| crystal | symmetry | case | method | remark | result | measured |
|---|---|---|---|---|---|---|
| YSc2Al3N6 | P3m1 | - | PET-OMAD-S (machine-learned potential) | - | lowest Γ-point phonon frequency excluding acoustic modes (imaginary reported as negative) 93.67 cm^-1 | - |
| GaAlNP | P3m1 | - | GGA-PBE | - | lowest Γ-point phonon frequency excluding acoustic modes (imaginary reported as negative) 119.3 cm^-1 | - |
| cubic TiO2 | Fm-3m, no. 225 | using the ZrO2 cell parameters | GGA-PBEsol | - | lowest Γ-point phonon frequency excluding acoustic modes (imaginary reported as negative) -255.8 cm^-1; average high-frequency dielectric constant 11.33; zero-frequency electronic refractive index (directional average) 3.365; signed birefringence (nε − nω) 0.000 | unstrained TiO2 (phase not stated): refractive index = 2.5 (powder); unstrained TiO2 (rutile, P42/mnm): electronic permittivity = 7.33 (low temperature), size of the birefringence = 0.287 (mean value) |
| wurtzite AlSb | P63mc | - | GGA-PBEsol | - | lowest Γ-point phonon frequency excluding acoustic modes (imaginary reported as negative) 44.28 cm^-1 | - |
| tetragonal SnTi3Te8 | P-4, no. 81 | - | SevenNet-0 (machine-learned potential) | doubtful: it relaxed to a cell whose proportions differ from the given one's by over 8% | lowest Γ-point phonon frequency excluding acoustic modes (imaginary reported as negative) -42.48 cm^-1 | - |
| rhombohedral NaBiS2 | R-3m, no. 166 | -1.6% biaxial strain parallel to (0001) | GGA-PBEsol | - | lowest Γ-point phonon frequency excluding acoustic modes (imaginary reported as negative) 97.45 cm^-1; average high-frequency dielectric constant 8.574; zero-frequency electronic refractive index (directional average) 2.928 | - |
| tetragonal LuSi2TaO8 | I-4m2, no. 119 | - | MACE-MPA-0 (machine-learned potential) | - | lowest Γ-point phonon frequency excluding acoustic modes (imaginary reported as negative) 137.1 cm^-1 | - |
| trigonal PtNiCu3 | P3m1, no. 156 | - | PET-OMat-S (machine-learned potential) | - | lowest Γ-point phonon frequency excluding acoustic modes (imaginary reported as negative) 72.95 cm^-1 | - |
| rhombohedral In4Se3S | R3m, no. 160 | - | PET-OMat-S+D3(BJ) (machine-learned potential) | - | lowest Γ-point phonon frequency excluding acoustic modes (imaginary reported as negative) 14.74 cm^-1 | - |
| cubic Be4Se3S | P-43m, no. 215 | ε_biax = -3% in the (111) plane, all other strains zero | LDA | doubtful | lowest Γ-point phonon frequency excluding acoustic modes (imaginary reported as negative) 136.7 cm^-1 | - |
| BaAl2HfO6 | P4/mmm | at 20 GPa | GGA-PBEsol | - | lowest Γ-point phonon frequency excluding acoustic modes (imaginary reported as negative) -201.3 cm^-1 | - |
| Ta2NbP3 | P-62m | - | PET-OMat-S (machine-learned potential) | - | lowest Γ-point phonon frequency excluding acoustic modes (imaginary reported as negative) 18.13 cm^-1 | - |
| InAl2SbAs2 | Imm2 | - | PET-OMat-S (machine-learned potential) | - | lowest Γ-point phonon frequency excluding acoustic modes (imaginary reported as negative) 53.11 cm^-1 | - |
| t-ZrO2 | - | - | optB88-vdW | - | lowest Γ-point phonon frequency excluding acoustic modes (imaginary reported as negative) 91.02 cm^-1 | - |
| orthorhombic NbZr3O8 | Pmmm, no. 47 | - | GGA-PBEsol | - | lowest Γ-point phonon frequency excluding acoustic modes (imaginary reported as negative) -172.5 cm^-1 | - |
| orthorhombic SiWO4 | Cmmm, no. 65 | - | LDA | - | lowest Γ-point phonon frequency excluding acoustic modes (imaginary reported as negative) 131.7 cm^-1 | - |
| NiAs-type MnSe | - | - | GGA-PBE | - | lowest Γ-point phonon frequency excluding acoustic modes (imaginary reported as negative) 82.97 cm^-1 | - |
| rhombohedral Ce2BaSnO6 | R3, no. 146 | - | MACE-MPA-0+D3(BJ) (machine-learned potential) | - | lowest Γ-point phonon frequency excluding acoustic modes (imaginary reported as negative) -61.63 cm^-1 | - |
| orthorhombic Ta3Ru2Al3 | Pmm2, no. 25 | - | PET-OMat-S (machine-learned potential) | - | lowest Γ-point phonon frequency excluding acoustic modes (imaginary reported as negative) -51.69 cm^-1 | - |
| orthorhombic TiMo2CrB4 | Amm2, no. 38 | - | PET-OMat-S (machine-learned potential) | - | lowest Γ-point phonon frequency excluding acoustic modes (imaginary reported as negative) 194.9 cm^-1 | - |
| monoclinic K2TaNbO6 | Pm, no. 6 | - | GGA-PBEsol | - | lowest Γ-point phonon frequency excluding acoustic modes (imaginary reported as negative) -104.7 cm^-1 | - |
| TaNbSb2 | Cm | - | GGA-PBEsol | - | lowest Γ-point phonon frequency excluding acoustic modes (imaginary reported as negative) 77.38 cm^-1 | - |
| α-Zr | P63/mmc | +1.12% shear strain between [0001] and [1-100] | EAM (force field) | - | lowest Γ-point phonon frequency excluding acoustic modes (imaginary reported as negative) 89.23 cm^-1 | - |
| orthorhombic MgZnO2 | Cmmm, no. 65 | -0.8% biaxial strain parallel to (001) | GGA-PBE | - | lowest Γ-point phonon frequency excluding acoustic modes (imaginary reported as negative) 70.18 cm^-1 | - |